Computed values

* ZnPdF₆ [R-3, No. 148], (11-20) surface, 10.0 Å film: HSE06 electron affinity 7.3 eV
* Cd₃MgS₃Se [P3m1, No. 156], (11-20) surface, 6.2 Å film: r2SCAN electron affinity 3.7 eV
* KScSe2 [R-3m], (11-20) surface, 9.9 Å film: TASK electron affinity 2.2 eV
* CdPb₃S₄ [Imm2, No. 44], (100) surface, 8.1 Å film: optB88-vdW electron affinity 3.5 eV